Calculated properties

## Y₅RhAu₂ (space group Pbam, orthorhombic)
r2SCAN results
remark: metallic, and in good metals electrons carry most of the heat
ratio of bulk modulus to shear modulus: 3.28
compressional wave velocity: 3.62 km/s
vt: 1.69 km/s
average elastic wave velocity vm: 1.90 km/s
Debye temperature: 193 K
minimum phonon thermal conductivity: 0.45 W/m·K

## Zr5Al3 (space group I4/mcm)
r2SCAN results
remark: metallic, and in good metals electrons carry most of the heat
ratio of bulk modulus to shear modulus: 1.86
compressional wave velocity: 5.85 km/s
vt: 3.27 km/s
average elastic wave velocity vm: 3.64 km/s
Debye temperature: 395 K
minimum phonon thermal conductivity: 0.91 W/m·K

## LaPdAl6 (space group P4/mmm)
r2SCAN results
remark: metallic, and in good metals electrons carry most of the heat
ratio of bulk modulus to shear modulus: 1.71
compressional wave velocity: 6.09 km/s
vt: 3.49 km/s
average elastic wave velocity vm: 3.88 km/s
Debye temperature: 429 K
minimum phonon thermal conductivity: 1.0 W/m·K

## Nb₃PSe₃ (space group P6₃/m, hexagonal)
r2SCAN results
remark: metallic, and in good metals electrons carry most of the heat
ratio of bulk modulus to shear modulus: 1.52
compressional wave velocity: 5.09 km/s
vt: 3.01 km/s
average elastic wave velocity vm: 3.34 km/s
Debye temperature: 359 K
minimum phonon thermal conductivity: 0.81 W/m·K

## SmMn₆Ge₆ (space group P6/mmm, hexagonal)
r2SCAN results
remark: metallic, and in good metals electrons carry most of the heat
ratio of bulk modulus to shear modulus: 1.39
compressional wave velocity: 5.63 km/s
vt: 3.41 km/s
average elastic wave velocity vm: 3.77 km/s
Debye temperature: 457 K
minimum phonon thermal conductivity: 1.2 W/m·K

## Y2Ag2Zn (space group P4/mbm)
r2SCAN results
remark: metallic, and in good metals electrons carry most of the heat
ratio of bulk modulus to shear modulus: 5.25
compressional wave velocity: 3.63 km/s
vt: 1.41 km/s
average elastic wave velocity vm: 1.60 km/s
Debye temperature: 168 K
minimum phonon thermal conductivity: 0.45 W/m·K

## stannite Cu₂MgSnS₄
r2SCAN results
ratio of bulk modulus to shear modulus: 2.69
compressional wave velocity: 5.16 km/s
vt: 2.57 km/s
average elastic wave velocity vm: 2.88 km/s
Debye temperature: 313 K
minimum phonon thermal conductivity: 0.76 W/m·K

## YMnIrGe2 (space group I-4m2)
r2SCAN results
remark: metallic, and in good metals electrons carry most of the heat
ratio of bulk modulus to shear modulus: 1.89
compressional wave velocity: 4.95 km/s
vt: 2.76 km/s
average elastic wave velocity vm: 3.07 km/s
Debye temperature: 352 K
minimum phonon thermal conductivity: 0.86 W/m·K

## Ni₃Pt₂Sn₄ (space group P3m1, trigonal)
r2SCAN results
remark: metallic, and in good metals electrons carry most of the heat
ratio of bulk modulus to shear modulus: 2.49
compressional wave velocity: 4.42 km/s
vt: 2.26 km/s
average elastic wave velocity vm: 2.53 km/s
Debye temperature: 291 K
minimum phonon thermal conductivity: 0.74 W/m·K

## Cs₂LiCo(CN)₆ (space group Fm3̄m, cubic)
r2SCAN results
ratio of bulk modulus to shear modulus: 3.40
compressional wave velocity: 3.75 km/s
vt: 1.72 km/s
average elastic wave velocity vm: 1.94 km/s
Debye temperature: 221 K
minimum phonon thermal conductivity: 0.58 W/m·K

## Y₃Sc₅ (space group Pmm2, orthorhombic)
r2SCAN results
remark: metallic, and in good metals electrons carry most of the heat
ratio of bulk modulus to shear modulus: 1.59
compressional wave velocity: 4.95 km/s
vt: 2.89 km/s
average elastic wave velocity vm: 3.21 km/s
Debye temperature: 314 K
minimum phonon thermal conductivity: 0.65 W/m·K

## half-Heusler YAuSn
r2SCAN results
ratio of bulk modulus to shear modulus: 1.94
compressional wave velocity: 4.10 km/s
vt: 2.26 km/s
average elastic wave velocity vm: 2.52 km/s
Debye temperature: 257 K
minimum phonon thermal conductivity: 0.56 W/m·K